First-principles data

With r²SCAN+rVV10, we obtain for tetragonal MgF2(100) deposited on cubic NaBr(100) an interfacial work of separation of 0.225 J/m2, a shortest interatomic distance across the interface of 2.33 Å and an interface dipole of -0.0417 eV.
With r²SCAN+rVV10, we obtain for cubic NaCl(110) deposited on trigonal BeF2(01-11), lattice match 2 an interfacial work of separation of 0.602 J/m2, a shortest interatomic distance across the interface of 2.06 Å and an interface dipole of -1.73 eV.
Calculations on Fm-3m CaO(100) on Fddd InOF(011) with r²SCAN+rVV10 with HSE06 band edges yield a VBM of the film relative to the substrate of 1.44 eV and a CBM of the film relative to the substrate of 3.61 eV.
Calculations on a cubic NaF(100)/rhombohedral AgInO2(01-12) stack with r²SCAN+rVV10 with HSE06 band edges yield a VBM of the film relative to the substrate of -3.71 eV and a CBM of the film relative to the substrate of 3.51 eV.
Calculations on hexagonal TaB2(0001) deposited on tetragonal ZnSiAs2(101) with r²SCAN+rVV10 (remark: this method failed a lab check: work of separation) yield an interfacial work of separation of 2.38 J/m2.
With HSE, we obtain for monoclinic PbGa4O8 [#12] a calculated minimum direct band gap of 3.18 eV and a calculated electronic band gap E_g with SOC included of 3.06 eV.
Calculations on MgCu2-type YNi2(111) deposited on hexagonal BN(0001) with r²SCAN+rVV10 (remark: this method failed a lab check: work of separation) yield an interfacial work of separation of 0.949 J/m2.
Calculations on a 4H SiC(11-20)/wurtzite-derived Zn2PN3(100) stack with r²SCAN+rVV10 with HSE06 band edges yield a VBM of the film relative to the substrate of 1.51 eV and a CBM of the film relative to the substrate of 0.437 eV.
Calculations on a cubic KMgF3(100)/tetragonal NaMgAs(001) stack with r²SCAN+rVV10 with HSE06 band edges yield a VBM of the film relative to the substrate of -6.49 eV and a CBM of the film relative to the substrate of 1.55 eV.
Calculations on a NbSi2/AlGaAs2(110) Schottky junction with r²SCAN yield an interfacial energy σ of 1.39 J/m2.
Calculations on Fm-3m MgO(100) on Pnma GeSe(100) with r²SCAN+rVV10 with HSE06 band edges yield a VBM of the film relative to the substrate of -1.65 eV and a CBM of the film relative to the substrate of 3.71 eV.
With r²SCAN+rVV10, we obtain for a film of Rh(001) on Ca-terminated CaZrO3(010) (remark: this method failed a lab check: a work of adhesion's change between two substrates) an interfacial work of separation of 1.38 J/m2, a W_adh (upper limit 2 × metal surface energy) of 1.38 J/m2 and an angle of contact of 124 °.